With r2SCAN+rVV10, we obtain for BPI3Br3 (space group Pnma) a mean Bader charge on boron atoms of 1.43 e, a mean Bader charge on phosphorus atoms of 0.14 e, a mean Bader charge on iodine atoms of 0.03 e and a mean Bader charge on bromine atoms of -0.55 e.
Calculations on FeNi2InN (space group P4/mmm) with r2SCAN yield a mean Bader charge on iron atoms of 0.60 e, a mean Bader charge on nickel atoms of 0.20 e, a mean Bader charge on indium atoms of 0.35 e and a mean Bader charge on nitrogen atoms of -1.34 e.
Calculations on Zr2VAu (space group P4/mmm) with r2SCAN yield a mean Bader charge on zirconium atoms of 1.03 e, a mean Bader charge on vanadium atoms of -0.38 e and a mean Bader charge on gold atoms of -1.67 e.
Calculations on FeTa2F12 (space group P-1) with r2SCAN+U+rVV10 yield a mean Bader charge on iron atoms of 1.66 e, a mean Bader charge on tantalum atoms of 3.28 e and a mean Bader charge on fluorine atoms of -0.69 e.
With r2SCAN, we obtain for Zr2NbGe2 (space group P4/mbm) a mean Bader charge on zirconium atoms of 1.34 e, a mean Bader charge on niobium atoms of 0.28 e and a mean Bader charge on germanium atoms of -1.49 e.
Calculations on YInTe2 (space group R-3m) with r2SCAN+rVV10 yield a mean Bader charge on yttrium atoms of 1.83 e, a mean Bader charge on indium atoms of 0.57 e and a mean Bader charge on tellurium atoms of -1.20 e.
With r2SCAN, we obtain for Li2BaAl2Ge2 (space group R-3m) a mean Bader charge on lithium atoms of 0.85 e, a mean Bader charge on barium atoms of 1.23 e, a mean Bader charge on aluminum atoms of 0.73 e and a mean Bader charge on germanium atoms of -2.19 e.
With r2SCAN, we obtain for Zr4ZnIn (space group C2/m) a mean Bader charge on zirconium atoms of 0.57 e, a mean Bader charge on zinc atoms of -1.07 e and a mean Bader charge on indium atoms of -1.19 e.